{"formula": "Ga4Al2Sn", "sg": "P-1", "xc": "r2SCAN", "volume-normalised absorption cross-section of a small spherical particle in water over 400–700 nm [μm²/μm³]": 3.1, "volume-normalised absorption cross-section of a small spherical particle in water over 700–1350 nm [μm²/μm³]": 0.94}
{"formula": "SrCoGa5", "sg": "P4/mmm", "xc": "r2SCAN", "volume-normalised absorption cross-section of a small spherical particle in water over 400–700 nm [μm²/μm³]": 11, "volume-normalised absorption cross-section of a small spherical particle in water over 700–1350 nm [μm²/μm³]": 4.0}
{"formula": "La8CuAg2", "sg": "C2/m, no. 12", "xc": "r2SCAN", "volume-normalised absorption cross-section of a small spherical particle in water over 400–700 nm [μm²/μm³]": 19, "volume-normalised absorption cross-section of a small spherical particle in water over 700–1350 nm [μm²/μm³]": 3.8}
{"formula": "HfRuRhGa", "sg": "F-43m, no. 216", "xc": "r2SCAN", "volume-normalised absorption cross-section of a small spherical particle in water over 400–700 nm [μm²/μm³]": 11, "volume-normalised absorption cross-section of a small spherical particle in water over 700–1350 nm [μm²/μm³]": 3.7}